{"formula": "a-SiO2 terminated by OH at an areal density of 4.1 nm⁻²", "case": "band of the Hf-N stretch of N bonded to two C and Hf (one mode per cell) at the reacting site after the step (O)2Hf(NEtMe)2* + H2O → (O)2Hf(NEtMe)(OH)* + HNEtMe (earlier: Hf(NEtMe)4 binds at O-H and loses NEtMe as HNEtMe, then the grafted group loses NEtMe as HNEtMe to another O-H), 1.5 nm² cell", "xc": "r2SCAN+rVV10", "remark": "one small patch, and a learned potential made the glass; the product may have lower forms; less sure, as it couples to atoms that were held", "weight of the assigned motion in the band [%]": 30}